Relaxed structures from a DFT study of Ga on In's site in InAl3As4 (P-43m)

They can include metastable forms and reference structures, such as a clean host or a free molecule. Learned potentials proposed many of the starting structures, and made any amorphous part.

A periodic cell (Al18As24GaIn5), relaxed in r2SCAN:
48
Lattice="-5.7807 -5.7807 5.7807 -5.7807 5.7807 5.7807 -5.7807 0 -11.5614" pbc="T T T"
Al -8.643 0.008 -8.692
As -7.298 1.525 -7.281
Al -8.692 -2.913 -5.792
In -5.793 0.004 -5.773
Al -8.695 2.921 -5.783
As -10.134 -4.351 -4.362
As -7.303 -1.523 -4.279
As -10.053 1.508 -4.277
Al -11.565 -2.915 -2.92
Al -8.671 -0.004 -2.892
Al -2.863 0 -2.865
Al -11.557 2.921 -2.92
Al -5.777 2.889 -2.89
As -7.295 -4.284 -1.525
As -10.054 -1.53 -1.526
As -4.281 -1.5 -1.507
As -13.064 1.524 -1.534
As -7.284 1.5 -1.5
As -10.059 4.286 -1.506
Al -8.671 -2.903 -0.003
In -11.561 -0.002 -0.029
In -5.78 -0.001 0.024
Al -8.67 2.897 -0.002
As -1.423 -1.418 1.422
As -10.045 -4.285 1.522
As -13.061 -1.502 1.499
As -7.286 -1.531 1.52
As -10.055 1.5 1.495
As -4.277 1.526 1.529
As -7.28 4.285 1.5
Al -5.77 -2.914 2.911
Al -14.476 0 2.859
Al -8.671 -0.005 2.885
Al -11.562 2.887 2.884
Al -5.78 2.925 2.917
As -10.036 -1.525 4.277
As -4.26 -1.499 4.258
As -7.286 1.506 4.268
As -7.205 -4.347 4.352
Ga -5.783 -5.772 5.778
Al -8.647 -2.914 5.787
In -11.546 0.004 5.767
In -5.779 -0.001 5.777
Al -8.643 2.923 5.772
As -7.297 -1.5 7.296
As -10.038 1.526 7.271
Al -8.694 0.009 8.682
As -10.134 -1.413 10.135

A periodic cell (Al18As24GaIn5, charge +2), relaxed in r2SCAN with forces of up to 0.14 eV/Å left:
48
Lattice="-5.7807 -5.7807 5.7807 -5.7807 5.7807 5.7807 -5.7807 0 -11.5614" pbc="T T T"
As -6.697 -0.903 -9.847
Al -8.607 0.181 -8.629
As -7.369 1.592 -7.102
Al -8.477 -2.685 -6.072
In -11.533 -0.008 -5.745
In -5.805 -0.002 -5.743
Al -8.727 2.982 -5.667
As -7.366 -1.544 -4.261
As -10.069 1.522 -4.246
As -10.588 -4.793 -4.065
Al -8.715 0 -2.864
Al -2.87 0.005 -2.939
Al -5.795 2.882 -2.876
Al -11.699 -2.936 -2.814
Al -11.411 2.967 -2.823
As -4.324 -1.472 -1.589
As -13.014 1.507 -1.587
As -7.336 -4.292 -1.523
As -10.092 -1.558 -1.54
As -15.833 -1.443 -1.507
As -7.285 1.477 -1.496
As -9.999 4.218 -1.311
Al -8.708 -2.915 -0.015
In -11.555 -0.028 0.001
In -5.786 -0.014 0.012
Al -8.615 2.817 0.088
As -10.076 -4.277 1.518
As -7.304 -1.529 1.468
As -10.063 1.459 1.528
As -4.261 1.517 1.478
As -7.252 4.279 1.51
As -13.073 -1.464 1.556
Al -5.783 -2.875 2.824
Al -8.674 -0.049 2.869
Al -11.608 2.833 2.855
Al -5.738 2.924 2.859
Al -14.502 -0.109 2.995
As -7.247 -4.284 4.245
As -4.276 -1.442 4.171
As -7.204 1.458 4.216
As -10.036 -1.531 4.267
Al -8.921 2.623 5.413
In -11.572 -0.026 5.728
Al -8.653 -2.898 5.766
As -10.031 1.527 7.247
As -7.278 -1.527 7.268
Al -8.645 0.008 8.61
Ga -11.552 0.026 11.194

A periodic cell (Al36As48GaIn11), relaxed in r2SCAN:
96
Lattice="5.7807 11.5614 5.7807 5.7807 5.7807 -11.5614 -5.7807 11.5614 -5.7807" pbc="T T T"
Al 0.011 14.48 -14.477
As 1.505 15.841 -13.06
Al 2.915 8.652 -11.552
In -0.003 11.572 -11.562
Al 2.893 14.455 -11.559
In -0.001 17.353 -11.563
Al 2.889 20.23 -11.562
As 4.281 10.067 -10.061
As -1.499 15.842 -10.061
As 4.281 15.845 -10.059
As 1.51 18.849 -10.051
As 4.282 21.618 -10.065
As 1.51 13.073 -10.049
Al 2.917 5.786 -8.697
Al -0.004 8.68 -8.668
Al 5.776 8.651 -8.696
Al 2.892 11.558 -8.669
Al 0.004 14.461 -8.668
Al 5.783 14.455 -8.673
Al 2.889 17.339 -8.668
Al 0.004 20.236 -8.672
Al 5.783 20.233 -8.67
Al 2.894 23.119 -8.675
Al -2.915 11.567 -8.644
As 4.269 7.297 -7.29
As 7.286 10.037 -7.304
As 1.503 10.061 -7.282
As -1.507 13.079 -7.295
As 4.27 13.078 -7.293
As 1.5 15.849 -7.271
As 7.28 15.842 -7.285
As 4.266 18.857 -7.29
As 1.502 21.624 -7.283
As 7.297 21.604 -7.277
As 4.275 24.652 -7.315
Al 2.895 2.899 -5.786
In 0 5.792 -5.784
Al -2.914 8.699 -5.77
Al 2.895 8.68 -5.779
In 0 11.572 -5.783
In 5.797 11.573 -5.797
Al -2.916 14.43 -5.786
Al 2.89 14.455 -5.777
Al 8.697 14.479 -5.789
In -0.014 17.354 -5.765
In 5.78 17.354 -5.783
Al 2.884 20.235 -5.775
As 10.138 15.918 -4.359
As 1.514 7.292 -4.272
As -1.495 10.06 -4.278
As 4.293 10.069 -4.284
As -4.349 12.995 -4.348
As 1.511 13.069 -4.272
As 7.314 13.085 -4.28
As -1.522 15.817 -4.28
As 4.28 15.844 -4.28
As 7.285 18.855 -4.269
As 4.256 21.628 -4.264
As 1.503 18.866 -4.249
Al 0.011 2.871 -2.866
Al -2.885 5.772 -2.887
Al 2.894 5.777 -2.891
Al 0.005 8.674 -2.889
Al -2.913 11.551 -2.915
Al 2.894 11.557 -2.893
Al 0 14.45 -2.893
Al 5.786 14.454 -2.898
Al -2.893 17.333 -2.895
Al 2.888 17.338 -2.887
Al -0.008 20.259 -2.867
As 1.504 4.285 -1.501
As -1.511 7.296 -1.513
As 4.27 7.297 -1.511
As 1.506 10.063 -1.502
As -1.528 13.072 -1.529
As 4.272 13.076 -1.516
As 1.499 15.836 -1.501
As 7.299 15.847 -1.526
As -1.516 18.849 -1.516
As 4.248 18.871 -1.507
As 1.424 21.695 -1.426
Ga 0.001 0.01 -0.002
In 0 5.796 -0.002
Al 2.889 8.674 0.002
In -0.002 11.575 -0.004
In 5.78 11.573 -0.002
Al 2.893 14.452 0.002
In -0.001 17.352 -0.003
As 1.511 7.291 1.51
As 4.278 10.062 1.497
As 1.524 13.067 1.523
As 7.295 13.075 1.503
As 4.287 15.822 1.514
As 1.512 18.844 1.511
Al 2.914 11.553 2.913
As 4.347 12.999 4.346

A periodic cell (Al18As24GaIn5), relaxed in HSE06:
48
Lattice="-5.7807 -5.7807 5.7807 -5.7807 5.7807 5.7807 -5.7807 0 -11.5614" pbc="T T T"
Al -8.648 0.014 -8.69
As -7.298 1.523 -7.275
Al -8.694 -2.912 -5.793
In -5.791 0 -5.775
Al -8.694 2.921 -5.778
As -10.134 -4.348 -4.357
As -7.302 -1.523 -4.284
As -10.055 1.504 -4.28
Al -11.569 -2.913 -2.915
Al -8.669 -0.003 -2.893
Al -2.867 0.003 -2.868
Al -11.557 2.922 -2.923
Al -5.779 2.887 -2.89
As -7.294 -4.283 -1.524
As -10.054 -1.527 -1.525
As -4.277 -1.499 -1.504
As -13.059 1.527 -1.529
As -7.285 1.499 -1.498
As -10.059 4.283 -1.506
Al -8.669 -2.9 -0.003
In -11.56 -0.002 -0.031
In -5.778 -0.002 0.021
Al -8.67 2.896 0
As -1.43 -1.416 1.424
As -10.047 -4.282 1.515
As -13.059 -1.498 1.499
As -7.283 -1.525 1.518
As -10.059 1.499 1.495
As -4.277 1.525 1.52
As -7.279 4.287 1.502
Al -5.774 -2.914 2.911
Al -14.474 0 2.862
Al -8.668 -0.002 2.886
Al -11.562 2.89 2.885
Al -5.782 2.918 2.912
As -10.037 -1.522 4.274
As -4.262 -1.499 4.259
As -7.284 1.507 4.274
As -7.206 -4.351 4.356
Al -8.645 -2.91 5.786
In -11.548 0 5.765
In -5.778 -0.003 5.775
Al -8.646 2.919 5.775
As -7.296 -1.496 7.296
As -10.044 1.522 7.272
Al -8.691 0.014 8.684
As -10.129 -1.422 10.127
Ga -11.557 0.002 11.558

A periodic cell (Al18As24GaIn5, charge +2), relaxed in HSE06 with forces of up to 0.10 eV/Å left:
48
Lattice="-5.7807 -5.7807 5.7807 -5.7807 5.7807 5.7807 -5.7807 0 -11.5614" pbc="T T T"
As -6.68 -0.882 -9.832
Al -8.609 0.179 -8.631
As -7.37 1.586 -7.098
Al -8.477 -2.686 -6.073
In -11.531 -0.003 -5.745
In -5.806 -0.004 -5.739
Al -8.724 2.986 -5.663
As -7.368 -1.546 -4.257
As -10.069 1.525 -4.246
As -10.609 -4.815 -4.044
Al -8.717 0.003 -2.864
Al -2.872 0.004 -2.945
Al -5.797 2.884 -2.873
Al -11.699 -2.941 -2.81
Al -11.415 2.972 -2.824
As -4.33 -1.469 -1.591
As -13.016 1.506 -1.594
As -7.337 -4.282 -1.527
As -10.09 -1.558 -1.543
As -15.821 -1.446 -1.51
As -7.287 1.476 -1.498
As -9.999 4.22 -1.309
Al -8.711 -2.915 -0.016
In -11.554 -0.023 -0.009
In -5.786 -0.012 0.014
Al -8.611 2.815 0.092
As -10.081 -4.273 1.519
As -7.307 -1.53 1.464
As -10.056 1.453 1.527
As -4.261 1.517 1.475
As -7.246 4.275 1.516
As -13.066 -1.46 1.555
Al -5.785 -2.873 2.82
Al -11.603 2.833 2.848
Al -8.672 -0.056 2.875
Al -5.731 2.922 2.865
Al -14.502 -0.106 2.996
As -7.253 -4.281 4.234
As -4.281 -1.441 4.171
As -7.204 1.454 4.212
As -10.04 -1.534 4.274
Al -8.917 2.628 5.417
In -11.577 -0.019 5.727
Al -8.653 -2.902 5.765
As -7.272 -1.533 7.263
As -10.036 1.522 7.251
Al -8.641 0.004 8.601
Ga -11.553 0.026 11.185

A periodic cell (Al18As24GaIn5), relaxed in DD-RSH-CAM:
48
Lattice="-5.7807 -5.7807 5.7807 -5.7807 5.7807 5.7807 -5.7807 0 -11.5614" pbc="T T T"
Al -8.643 0.008 -8.692
As -7.298 1.525 -7.281
Al -8.692 -2.913 -5.792
In -5.793 0.004 -5.773
Al -8.695 2.921 -5.783
As -10.134 -4.351 -4.362
As -7.303 -1.523 -4.279
As -10.053 1.508 -4.277
Al -11.565 -2.915 -2.92
Al -8.671 -0.004 -2.892
Al -2.863 0 -2.865
Al -11.557 2.921 -2.92
Al -5.777 2.889 -2.89
As -7.295 -4.284 -1.525
As -10.054 -1.53 -1.526
As -4.281 -1.5 -1.507
As -13.064 1.524 -1.534
As -7.284 1.5 -1.5
As -10.059 4.286 -1.506
Al -8.671 -2.903 -0.003
In -11.561 -0.002 -0.029
In -5.78 -0.001 0.024
Al -8.67 2.897 -0.002
As -1.423 -1.418 1.422
As -10.045 -4.285 1.522
As -13.061 -1.502 1.499
As -7.286 -1.531 1.52
As -10.055 1.5 1.495
As -4.277 1.526 1.529
As -7.28 4.285 1.5
Al -5.77 -2.914 2.911
Al -14.476 0 2.859
Al -8.671 -0.005 2.885
Al -11.562 2.887 2.884
Al -5.78 2.925 2.917
As -10.036 -1.525 4.277
As -4.26 -1.499 4.258
As -7.286 1.506 4.268
As -7.205 -4.347 4.352
Ga -5.783 -5.772 5.778
Al -8.647 -2.914 5.787
In -11.546 0.004 5.767
In -5.779 -0.001 5.777
Al -8.643 2.923 5.772
As -7.297 -1.5 7.296
As -10.038 1.526 7.271
Al -8.694 0.009 8.682
As -10.134 -1.413 10.135

A periodic cell (Al18As24GaIn5, charge +2), relaxed in DD-RSH-CAM:
48
Lattice="-5.7807 -5.7807 5.7807 -5.7807 5.7807 5.7807 -5.7807 0 -11.5614" pbc="T T T"
As -6.685 -0.887 -9.832
Al -8.609 0.176 -8.631
As -7.372 1.587 -7.097
Al -8.487 -2.695 -6.069
In -11.53 -0.004 -5.745
In -5.81 -0.007 -5.74
Al -8.723 2.987 -5.661
As -7.375 -1.551 -4.257
As -10.07 1.525 -4.245
As -10.606 -4.814 -4.043
Al -8.717 0.003 -2.865
Al -2.873 0.005 -2.945
Al -5.798 2.884 -2.873
Al -11.698 -2.941 -2.809
Al -11.417 2.972 -2.824
As -4.328 -1.469 -1.592
As -13.018 1.506 -1.596
As -7.337 -4.28 -1.528
As -10.089 -1.559 -1.545
As -15.815 -1.451 -1.514
As -7.286 1.476 -1.498
As -9.997 4.218 -1.308
Al -8.712 -2.915 -0.017
In -11.555 -0.023 -0.012
In -5.785 -0.013 0.015
Al -8.609 2.814 0.093
As -10.082 -4.273 1.518
As -7.309 -1.53 1.463
As -10.056 1.453 1.528
As -4.259 1.517 1.475
As -7.246 4.275 1.517
As -13.066 -1.459 1.557
Al -5.786 -2.872 2.819
Al -11.602 2.834 2.847
Al -8.671 -0.056 2.876
Al -5.73 2.922 2.864
Al -14.502 -0.105 2.997
As -7.258 -4.275 4.232
As -4.282 -1.443 4.169
As -7.202 1.455 4.212
As -10.041 -1.534 4.273
Al -8.907 2.637 5.423
In -11.576 -0.015 5.729
Al -8.654 -2.9 5.765
As -7.271 -1.534 7.262
As -10.03 1.528 7.252
Al -8.64 0.003 8.599
Ga -11.553 0.026 11.181
